Computed values

1. Cs4SeCl2 (Cmmm, orthorhombic): DFT (r2SCAN) magnetization M 0.00 μB per atom
2. Rb4FeCrO8 (Cm, monoclinic): r2SCAN+U (remark: the magnetic order is undecided) magnetization M 0.00 μB per atom
3. PdAu3Be3 (R3c): DFT-PBEsol magnetization M 0.00 μB per atom
4. ReTeS (F-43m, cubic): r2SCAN+rVV10 magnetization M 0.00 μB per atom
5. NiSn (P6_3/mmc, hexagonal): DFT (r2SCAN) magnetization M 0.00 μB per atom
6. NbSiO3N (Ima2, orthorhombic): hybrid DFT (HSE06) magnetization M 0.00 μB per atom
7. Tl3CuO2 (P41212): r2SCAN+U magnetization M 0.00 μB per atom
8. KVCl6 (I-4, tetragonal): r2SCAN+rVV10 magnetization M 0.00 μB per atom
9. SrWO4 (strontium tungstate) (P2_1/c, monoclinic): r2SCAN+U magnetization M 0.00 μB per atom
10. 1T'-molybdenum ditelluride: r2SCAN+rVV10 magnetization M 0.00 μB per atom
11. CdGe4Si3O12 (P6_3, hexagonal): hybrid DFT (HSE06) magnetization M 0.00 μB per atom
12. Sb3AsO6 (Pc, monoclinic): r2SCAN+rVV10 magnetization M 0.00 μB per atom
13. G-praseodymium disilicate: DFT (r2SCAN) (remark: 4f moments left out) magnetization M 0.00 μB per atom
14. VS (P63/mmc): r2SCAN+rVV10 magnetization M 0.00 μB per atom
15. Au (Im-3m): DFT (r2SCAN) magnetization M 0.00 μB per atom
16. PaNiC2 (P4/nmm, tetragonal): DFT (r2SCAN) magnetization M 0.00 μB per atom